{"formula": "substitutional Zn at the Al site of the Σ5 (310)[001] symmetric tilt grain boundary in CsCl-type NiAl", "case": "Γ = 1/0.78 atoms/nm²", "xc": "DFT (PBEsol)", "remark": "not checked against measurements", "impurity segregation energy at the most favourable site with respect to a substitutional lattice site in bulk NiAl (negative = exothermic) [eV]": -0.31}